MgGeO₂ (P4/nmm, No. 129) | DFT-r2SCAN (remark: doubtful) | hole mass (harmonic mean over directions): 3.099 m_e
InGaSe2, sheet, -0.75% biaxial strain in its plane | DFT-PBEsol | hole mass (harmonic mean over directions): 3.853 m_e
rhombohedral AlBiO₃, -1.2% strain applied along the [0001] axis | DFT-PBEsol | hole mass (harmonic mean over directions): 1.376 m_e | energy relative to the unstrained cell: 1.191 meV/atom | uniaxial stress, positive in tension: -2.644 GPa
Ga₂B₃P₅ (Imm2, No. 44) | DFT-PBE (remark: doubtful) | hole mass (harmonic mean over directions): 0.277 m_e